Simulation summary

- trigonal CaGaSiH in P3m1, #156, using the CaGaGeH cell parameters: PBE mean bond length between the Si site and its 3 nearest neighbours 2.475 Å